| Crystal | Symmetry | System | measured | Theory | Remark | Result |
|---|---|---|---|---|---|---|
| PbSnSe2 | R-3m | (10-17) surface | - | r2SCAN+rVV10 | - | surface energy γ 0.38 J m⁻² |
| orthorhombic CaCl2 | Pnnm, No. 58 | - | - | r2SCAN meta-GGA | - | total magnetic moment per atom 0.00 μB per atom |
| Mn2S4V | P-1, No. 2 | - | - | HSE06+D3 | - | largest atomic magnetic moment 4.36 μ_B; saturation magnetic polarisation J_s 0.00 T; E(lowest non-FM order) − E(FM) -73 meV per magnetic atom |
| I11Mn2Rb7 | R3, No. 146 | - | - | r2SCAN+U+rVV10 | - | ΔE_f -1.42 eV/atom |
| HgLiNaO2 | P4/nmm, No. 129 | - | - | AFQMC on cohesion (with the RPA's size correction) | - | auxiliary-field QMC cohesive energy E_coh 3.02 eV/atom; correlation fraction of the cohesive energy (E_coh^corr/E_coh) 49 % |
| wurtz-stannite Ag2CdGeS4(230) surface | - | - | - | r2SCAN meta-GGA | perhaps lowered by a distortion | surface energy γ 0.30 J m⁻² |
| Ge2N5VY2 | P21, No. 4 | NSP calculation | - | r2SCAN meta-GGA | - | ΔE_f -1.02 eV/atom |
| Co2IrSn | P21/m, No. 11 | - | - | r2SCAN meta-GGA | - | theoretical density 12.59 g/cm³; energy relative to the most stable decomposition products 223 meV/atom; cohesive energy 4.86 eV/atom; DOS at E_F 0.46 per eV per atom |
| SV | P63/mmc, No. 194 | - | density = 4.89 g/cm³ (hexagonal, theoretical density) | r2SCAN meta-GGA | - | theoretical density 4.40 g/cm³; energy relative to the most stable decomposition products -95 meV/atom; cohesive energy 5.13 eV/atom |
| rock-salt BaS | Fm-3m | - | formation enthalpy = -460 kJ/mol (298 K) | r2SCAN+rVV10 | - | ΔE_f -2.45 eV/atom |
| CCaN2Zr2 | P-3m1, No. 164 | - | - | r2SCAN meta-GGA | - | calculated electronic band gap 0.00 eV |
| Ba2O6Ru | C2/m, No. 12 | - | - | r2SCAN meta-GGA | - | largest atomic magnetic moment 1.17 μ_B; saturation magnetic polarisation J_s 0.26 T; Fermi-level spin polarization magnitude 57 %; E(lowest non-FM order) − E(FM) 9 meV per magnetic atom |
| CaRuSb2Te6 | P2/m, No. 10 | - | - | r2SCAN meta-GGA | - | theoretical density 5.97 g/cm³; energy relative to the most stable decomposition products 54 meV/atom; cohesive energy 3.22 eV/atom |
| CuAl2Sn2P5 | P1 | - | - | r2SCAN+rVV10 | - | total magnetic moment per atom 0.00 μB per atom |
| Ge3MoN4 | P-6m2, No. 187 | - | - | r2SCAN meta-GGA | - | ΔE_f -0.15 eV/atom |
| N5Nb2ScZn | P3m1, No. 156 | - | - | r2SCAN meta-GGA | - | V/N 11.8 Å^3/atom |
| Lu2Fe9Ga | P-6m2 | - | - | r2SCAN with spin-orbit coupling in second variation | - | r2SCAN orbital moment on the atom with the largest magnetic moment 0.038 μ_B |
| FeNi2Au | I4/mmm | - | - | r2SCAN meta-GGA | - | calculated electronic band gap 0.00 eV |
| NiO2Rb | I-42d, No. 122 | - | - | r2SCAN+U | - | total magnetic moment per atom 0.00 μB per atom |
| Cd3S2Se | Cmc21, No. 36 | - | - | r2SCAN+rVV10 | - | total magnetic moment per atom 0.00 μB per atom |
| Mg2MnSnO6 | Ibca | - | - | r2SCAN+U+rVV10 | - | total magnetic moment per atom 0.00 μB per atom |
| Cu3Ge2MgO8 | P43212, No. 96 | - | - | r2SCAN+U | - | theoretical density 5.61 g/cm³; energy relative to the most stable decomposition products 30 meV/atom |
| O5RuW | P21/c, No. 14 | - | - | r2SCAN+rVV10 | - | V/N 10.9 Å^3/atom |
| Cl7PrZr | P-1, No. 2 | - | - | r2SCAN+rVV10 | - | theoretical density 2.93 g/cm³ |
| P4Ru3 | C2/m, No. 12 | - | - | a learned potential, on a structure that the potential relaxed and DFT didn't | - | volume after relaxation with a machine-learning interatomic potential instead of DFT 14.38 Å^3/atom; energy of formation ΔE_f from a machine-learned interatomic potential at the geometry optimized with that potential rather than DFT -0.340 eV/atom; MLIP energy above competing phases (MLIP-relaxed structure, no DFT relaxation) 296 meV/atom |
| BaY2Mg2C3 | P1 | - | - | r2SCAN meta-GGA | - | ΔE_f -0.25 eV/atom |
| CaPdF4 | I4/mcm | - | - | HSE06 hybrid DFT | - | calculated electronic band gap 3.49 eV |
| Cu3IrO5 | P-1, No. 2 | - | - | r2SCAN meta-GGA | - | V/N 10.7 Å^3/atom |
| Ba3InSb4Y | P21/c, No. 14 | NSP calculation | - | r2SCAN meta-GGA | - | ΔE_f -1.10 eV/atom |
| GeO5SiZn | P21, No. 4 | - | - | r2SCAN+rVV10 | - | V/N 13.3 Å^3/atom |
| Bi2Ti | I4/mcm, No. 140 | - | - | r2SCAN+rVV10 | - | ΔE_f -0.21 eV/atom |
| Ca3Y2Sb4 | P212121 | - | - | r2SCAN meta-GGA | - | V/N 30.0 Å^3/atom |